Calculated properties

Task: estimate the LAK result for the Cr-Pd-Ga compound Cr₆PdGa (Pm3̄, cubic) (remark: doubtful: it includes the strain energy of another functional's geometry).
Answer: formation enthalpy 0.62 eV per atom

Q: What does rVV10 give for alpha-tetrathiafulvalene (C₆H₄S₄) (P2₁/c, monoclinic) (under biaxial strain of +0.5% in the (001) plane)?
A: The calculated electronic band gap is 1.25 eV.

Task: estimate the rev-vdW-DF2 result for the Sc-Rh-Zn-Sn compound Sc₂Rh₄ZnSn (R3̄m, rhombohedral).
Answer: density of electronic states g(E) within roughly 0.2 eV on either side of the Fermi level 0.194 states/eV per atom

Q: What does DFT (PBEsol) give for MnNi2 (P21/m)?
A: The bulk modulus is 191 GPa.